[DFT-r2SCAN] ZnNi27Si26 in Pm-3m, (110) surface plane, treated as non-magnetic: WF = 4.77 eV
[DFT-r2SCAN] NiMg6 in P-1, (01-3) surface plane, treated as non-magnetic: WF = 3.89 eV
[DFT-r2SCAN] BaGa in R-3m, (01-18) surface: WF = 2.36 eV
[DFT-r2SCAN] NbHfSi in P4/nmm, (112) surface plane: WF = 3.96 eV
[DFT-r2SCAN] U5O4S5 in I4/mmm, (001) surface plane: WF = 4.93 eV
[DFT-r2SCAN] Ru3ThB2 in P6/mmm, (21-31) surface plane: WF = 3.79 eV
[DFT-r2SCAN] NbRh in P2/m, (100) surface: WF = 4.47 eV
[DFT-r2SCAN] Zr3YO in Pm-3m, (111) surface plane: WF = 3.86 eV
[r2SCAN+rVV10] Zr2CSe MAX phase, (10-10) surface plane: WF = 3.51 eV
[r2SCAN+rVV10] Sn3AgTi5 in P63/mcm, (11-22) surface plane: WF = 4.20 eV
[DFT-r2SCAN] GaPt3La2Si4 in Ibam, (121) surface plane: WF = 3.05 eV
[r2SCAN+rVV10] BiSm2O2 in I4/mmm, (101) surface plane: WF = 3.95 eV
[DFT-r2SCAN] VHfGe in I4/mmm, (110) surface plane: WF = 4.07 eV
[DFT-r2SCAN] ZrAuZn2 in Fm-3m, (110) surface: WF = 4.24 eV
[DFT-r2SCAN] Al2Co3Si in P4/mmm, (110) surface plane: WF = 4.96 eV
[DFT-r2SCAN] SnGaNi in F-43m, (100) surface plane, treated as non-magnetic: WF = 4.34 eV